- AlB₂P₃ (P3m1, No. 156): PET-OMAD-S (machine-learned potential) volume per atom 14.2 A^3/atom